Computed values

Within optPBE-vdW, cubic Ba1 La1 Pt4 (space group #216) is found to have a density of states within about 0.2 eV of the Fermi level of 0.713 states/eV per atom. Within HSE06 hybrid DFT, orthorhombic Ba2 Bi1 K1 O5 (space group #71) is found to have a lattice constant a of 4.271 Å, a lattice constant b of 6.482 Å, a lattice constant c of 12.14 Å, a density of 5.956 g/cm³, a mean distance to the nearest neighbour of 2.329 Å and a shortest distance from Bi to its first shell of neighbours of 2.095 Å. Within HSE06 hybrid DFT, tetragonal Cr1 Pd6 Ru1 (space group #123) is found to have a density of states within about 0.2 eV of the Fermi level of 0.625 states/eV per atom, a spin polarisation near the Fermi level of 5.25 % and a largest spin moment on one atom of 3.675 μB. tetragonal Au1 Bi1 Sn1 (space group #107) was studied in rev-vdW-DF2, where its volume equals 25.1 Å³ per atom. Within DFT-LDA, Ga2B3N3P2 (space group I-4m2) is found to have a density of states within about 0.2 eV of the Fermi level of 0.267 states/eV per atom. Fe3MnSi4 (space group R3) was studied in DFT (PBEsol), where its formation energy equals -0.62 eV per atom. Within PBEsol+SOC, monoclinic Fe2 Pd7 Pt3 (space group #12) (+5.4% shear strain between [010] and [100]) is found to have a net magnetic moment of 0.73 μB per atom. Within HISS, tetragonal Ir1 Pr1 Si1 (space group #129) is found to have a theoretical band gap of 0.00 eV.